Simulation summary

single C atom inserted into amorphous Ti35Al15N50, one cell, highest-energy saddle of the lowest-barrier percolating path, nearby atoms: N 1.90 Å, Ti 1.94 Å, Ti 2.15 Å, Ti 2.19 Å, ZPE omitted
functional: RPBE on rescaled r2SCAN geometries
remark: not checked against measurements; for H in metallic glasses such barriers are mostly above the measured ones; a learned potential made the glass
permeation activation energy E_perm per atom, with bulk diamond as carbon reference: 2.54 eV

single O atom inserted into amorphous W50Si20N30, one cell, highest-energy saddle of the lowest-barrier percolating path, nearby atoms: Si 1.67 Å, W 2.08 Å, W 2.09 Å, W 2.58 Å, ZPE omitted
functional: PBEsol on rescaled r2SCAN geometries
remark: not checked against measurements; for H in metallic glasses such barriers are mostly above the measured ones; a learned potential made the glass
Ea per atom for permeation from triplet O2(g): -0.63 eV
diffusivity activation energy (Ea): 2.30 eV